Task: estimate the r2SCAN result for an N(Si)2 dangling-bond defect near the interfaces of Si3N4 with the polar faces of Al0.25Ga0.75N (amorphous Si3N4 on Al0.25Ga0.75N(000-1) (N face), interface no. 2, 1.8 Å from the interface into the Si3N4) (remark: one site in one model; the same calculation in HSE06 missed its lab check).
Answer: (0/-1) charge transition level above the VBM of Al0.25Ga0.75N 1.14 eV

Q: What does HISS give for a Ga dangling bond (backed by three N) with Si in place of the Ga near the interface of SiO2 on the polar faces of Al0.25Ga0.75N (0.5 Å into the Al0.25Ga0.75N from interface 1, the metal face, (0001), of Al0.25Ga0.75N against SiO2) (remark: one site in one model; the same calculation in HSE06 missed its lab check)?
A: The (+1/0) charge transition level above the VBM of Al0.25Ga0.75N is 3.49 eV.